With r²SCAN-D4/SMD//B3LYP-D4 with no outer waters, we obtain for the conversion of [VO(H2O)5]²⁺ to dissolved [VO(C4H4O6)(H2O)3] in water with uptake of one C4H4O6²⁻ and loss of 2 H2O (ligand, in any protonation state: L-tartrate) (remark: the same calculation in ωB97M-V/SMD missed its lab check; the method's mean absolute error on like measurements is 10.1 log units) a log10 of the binding constant at 25 °C of 17.4.
Calculations on gaseous Mo(CO)5(SMe2) (name: pentacarbonyl(dimethyl sulfide)molybdenum) with ωB97M-V//ωB97X-D3(BJ) (remark: not checked against measurements) yield a vertical ionization energy of 7.46 eV, a vertical electron affinity of 0.02 eV, an adiabatic electron affinity (the anion is in loosely held pieces) of 0.67 eV and an anion vertical detachment energy (the anion is in loosely held pieces) of 2.20 eV.
With PBEsol on rescaled r²SCAN geometries, we obtain for a free-standing 0.91 nm thick (112) film of Al3Ti (I4/mmm) (D022 structure, 4 atomic layers) (remark: functionals differ widely on its moments) a density of states at the Fermi level of 0.524 states/(eV atom).
Calculations on zinc blende Al0.67Sc0.33N with Zn on 2.08% of the cation sites and Si on 2.08% of the cation sites (stress-free, one quasi-random Al30Sc16SiZnN48 cell) with r²SCAN (remark: not checked against measurements) yield a lattice constant a of 4.537 Å.
With LAK on r²SCAN geometries, we obtain for the P6₃mc phase of ZnO with 1.39% of its oxygen atoms replaced by iodine (5.9×10²⁰ cm⁻³) (periodic array of neutral dopants, at the undoped r2SCAN lattice, no spin-orbit coupling) (remark: the same calculation in HSE06 missed its lab check) a Fermi level above the valence band edge of 2.316 eV, a rise of the absorption edge of 0.942 eV, an optical effective mass of the electrons of 0.397 m_e and a unscreened plasma energy of 1.43 eV.
Calculations on CO adsorbed on β-Si3N4(10-10) with 4.5 NH2 and 4.5 NH per nm² (coverage 0.76 per nm², intact) with r²SCAN+rVV10 yield a shortest nonbonded distance from adsorbate C to surface H of 2.48 Å and a largest change in C-O bond length on adsorption of 0.001 Å.
With HISS, we obtain for a carbon–vacancy defect pair (C_O–V_O) in alpha-quartz silica (P3221, No. 154) (net spin 2 μB at charge 0 and 1 μB at charge -1) (remark: the spin is unsure; such values missed their lab check) a vertical emission energy if radiative (electron capture at charge 0) of 2.53 eV, a vertical photoionization energy (electron release from charge -1) of 5.00 eV, a vertical emission energy if radiative (hole capture at charge -1) of 3.97 eV and a vertical photoionization energy (hole release from charge 0) of 6.44 eV.
With PBEsol on HSE06+D3(BJ) geometries, we obtain for a regular Sn-Al bond with added H (charge +1; 0.3 Å into the SnO from the interface; nearest its centre are Al at 1.3 Å, O at 1.7 Å and H at 1.8 Å) in a stack of a-Al2O3/SnO(001) (remark: atoms' shifts narrowly missed their lab check; one small model of the interface; the passivant doesn't stay bonded at the defect; the named bond stays whole, and another breaks) an initial-state O 1s binding-energy shift caused by the defect (one atom 2.9 Å from the defect's centre, the higher in value of 2 sorts there) of 0.36 eV, an initial-state O 1s binding-energy shift caused by the defect (mean over 2 atoms 3.3 Å from the defect's centre) of 0.08 eV, an initial-state Sn 3d binding-energy shift caused by the defect (one atom 3.3 Å from the defect's centre) of 0.13 eV, an initial-state Al 2p binding-energy shift caused by the defect (one atom 3.3 Å from the defect's centre) of 0.47 eV, an initial-state Al 2p binding-energy shift caused by the defect (one atom 3.6 Å from the defect's centre) of 0.51 eV and an initial-state Al 2p binding-energy shift caused by the defect (one atom 3.7 Å from the defect's centre) of 0.27 eV.
With optB88-vdW//rev-vdW-DF2, we obtain for the surface reaction CHCCHCH(O)CCHC_ads → CHCCH(O)CHCCH_ads + C_ads over Rh(100) (remark: not checked against measurements) a reaction energy (each species adsorbed separately) of -0.84 eV.
Calculations on a silicon-on-carbon antisite defect (Si_C) in 3C-silicon carbide (F-43m, No. 216) (3C polytype, charge +1, spin 1/2, about Cs symmetry, nucleus: C with 4 Si at 1.88 to 1.90 Å, 3.1 Å from the atom with the most spin, mean of 2 alike) with HSE yield a principal ¹³C hyperfine value (smallest in size) of 2.12 MHz, a principal ¹³C hyperfine value (middle in size) of 2.23 MHz, a principal ¹³C hyperfine value (largest in size) of 17.7 MHz and a core-polarization part of the isotropic ¹³C hyperfine coupling of -5.76 MHz.
With r²SCAN on r²SCAN+rVV10 geometries, we obtain for a free-standing (101)-oriented anatase TiO2 film (I41/amd, 6 cation layers thick) (2×1 cell, bare, doped with 1 Ta for Ti and 1 N for O per 39 Å² cell, dopants in the second cation layer) (remark: not checked against measurements) a solution energy (taking up monoclinic TaON and giving off rutile TiO2) of 0.319 eV per Ta and a change on doping in the vacuum-level step (face near the dopants minus far face) of 0.30 eV.
With ωB97M-V/SMD//B3LYP-D4, we obtain for the first transition state in the aqueous cleavage of the Si-O bond of Si(CH3)F2-OSiH3 (a cluster model of a low-k organosilicate) by water (helped by H3PO4) (3 further explicit waters, etchant at 1 mol/L, associative path; at this point: Si-O forms) a Si-O Wiberg bond order (bond to the leaving group) of 0.72, an intrinsic atomic orbital charge on the central Si of 1.90 e, an intrinsic atomic orbital charge on the leaving O of -1.00 e and a Si-O Wiberg bond order (forming bond) of 0.20.
Calculations on O vacancy near the amorphous La2O3/amorphous SiO2 interface (5.9 Å into the amorphous SiO2 from interface 1, total charge 0, reaction: Si-Si + H2O → Si-OH + H-Si) with RPBE (remark: one path at one site in one model; not checked against measurements) yield an energy of the initial state relative to the neutral site alone and H2O in the gas of -0.07 eV, an energy of the transition state relative to the neutral site alone and H2O in the gas of 1.16 eV and an energy of the final state relative to the neutral site alone and H2O in the gas of -1.00 eV.
With r²SCAN+rVV10, we obtain for zinc blende AlN with Zn on 4.17% of the cation sites and Sn on 4.17% of the cation sites (stress-free, one quasi-random Al44Zn2Sn2N48 cell) (remark: not checked against measurements) an energy relative to the wurtzite phase of 50.8 meV per formula unit.
Calculations on a bilayer of GaSe-type GaInS2 (S-Ga-In-S from the bottom) on GaSe-type GaInS2 (S-In-Ga-S from the bottom) in AbbA BaaB stacking (sites lettered from the bottom, anions in capitals) with rev-vdW-DF2 (remark: not checked against measurements) yield a valence band maximum relative to the vacuum above of -6.460 eV and a conduction band minimum relative to the vacuum above of -4.999 eV.
With PBEsol (partly with r²SCAN force constants) + T-matrix and Boltzmann transport, we obtain for As on N's site in wurtzite InN (P63mc) (neutral, 1e20 defects/cm³, averaged over directions) (remark: the same calculation in r2SCAN missed its lab check; the host's gap nearly or wholly closes in this functional) a lattice thermal conductivity at 200 K of 73.9 W/(m K), a lattice thermal conductivity at 400 K of 41.7 W/(m K) and a lattice thermal conductivity at 600 K of 29.0 W/(m K).
With HSE06 on r²SCAN geometries, we obtain for an In atom (bonded to 6 O; 2.91 Å from the defect) (the higher in coupling of 2 such) at interstitial H (charge +1; as a hydroxyl; nearest metals Ga at 2.4 Å, In at 2.6 Å, Ga at 2.6 Å, In at 2.9 Å and In at 2.9 Å) in amorphous InGaZnO_x (In/Ga/Zn molar ratio 3/1/1) (remark: such values missed their lab check, which had only other elements; a learned potential made the glass) a quadrupole coupling C_Q of ¹¹⁵In of -198 MHz.
With HSE, we obtain for Gd on Te's site in alpha-TeO2 (P41212) (with the pure elements as reservoirs) (remark: the guest's 4f shell is frozen; not checked against measurements) a formation energy with Fermi level in mid gap of -6.86 eV, a most stable charge with Fermi level in mid gap of -1 e, a formation energy with Fermi level at valence band top (charge +3) of -7.77 eV, a formation energy with Fermi level at valence band top (charge +2) of -7.55 eV, a formation energy with Fermi level at valence band top (charge +1) of -6.68 eV and a formation energy with Fermi level at valence band top (charge -1) of -4.76 eV.
With PBEsol on HSE06 geometries, we obtain for Y on Zr's site in monoclinic ZrO2 (P21/c) (charge 0, spin 1/2, about C1 symmetry, nucleus: O with 3 Zr at 2.05 to 2.16 Å, 2.7 Å from the atom with the most spin) (remark: a lower, rearranged state exists) an isotropic ¹⁷O hyperfine coupling a of -2.40 MHz, an axial ¹⁷O hyperfine coupling b (A∥ = a + 2b) of -8.97 MHz, a quadrupole coupling eQVzz/h of ¹⁷O of 0.01 MHz and a net spin on the atom (in its Voronoi cell) of 0.057 electrons.
With r²SCAN, we obtain for Al diffusion along the coincidence interface of Mo(110) with β-Si3N4(0001) (matched at 15:2 surface cells, rotated by 19.5°, Si3N4 strained by 3.6% and 1.5%) (remark: this method missed its lab check; an idealized interface) an activation energy including any defect formation (along [-111]) of 3.71 eV, an activation energy including any defect formation (along [1-12]) of 3.61 eV, an activation energy in the easiest direction minus the bulk's of -0.84 eV and an activation energy in the easiest direction minus the bulk's, plus the segregation energy of -1.14 eV.
Calculations on SiI2OH* → SiIOH* + I* on the Si-terminated (10-11) surface of hexagonal MoSi2 with r²SCAN+rVV10//rev-vdW-DF2 (remark: the same calculation in rev-vdW-DF2 missed its lab check; the barrier may be too low, as DFT didn't follow the whole path) yield an activation barrier from the adsorbed reactant of 0.15 eV.
Calculations on an O atom (neighbours Ga at 1.99 Å (which has 5 O), In at 2.15 Å (5 O), In at 2.19 Å (4 O), In at 2.19 Å (3 O); 2.84 Å from the defect) at an O vacancy holding one H (charge -1; as H on metal; the missing O was bonded to 4 In; nearest metals In at 2.0 Å, In at 2.2 Å, In at 2.4 Å, In at 2.6 Å and Ga at 3.4 Å) in amorphous In-Ga-O with In:Ga = 2:1 with r²SCAN (remark: such values missed their lab check; a learned potential made the glass; it may ionize in a larger cell; metals trap two of the electrons, and in HSE06 such forms are almost never as stable as charge +1; includes a lasting rearrangement of the glass) yield a quadrupole coupling C_Q of ¹⁷O of -2.47 MHz and a field-gradient asymmetry η of 0.82.
Calculations on an O atom (bonded to 2 Al at 1.72 to 1.76 Å with an angle of 139°; 3.2 Å from the defect's centre; 1.9 Å into the amorphous Al2O3 from the interface) at a Si dangling bond (backed by three Si) with P in place of the Si (charge 0; 0.7 Å into the Si from the interface) in a stack of Al2O3/Si(001) with HSE06 ΔSCF (remark: atoms' shifts narrowly missed their lab check; one small model of the interface) yield a core-level O 1s binding-energy shift (relative to the mean line inside the amorphous Al2O3 without the defect) of -2.23 eV.
With r²SCAN, we obtain for an In atom (bonded to 5 O at 2.09 to 2.26 Å) in amorphous InGaZnO_x (In/Ga/Zn molar ratio 2/1/2) (defect-free, quenched sample 7) (remark: such values missed their lab check, which had only other elements; a learned potential made the glass) a quadrupole coupling C_Q of ¹¹⁵In of 139 MHz and a field-gradient asymmetry η of 0.80.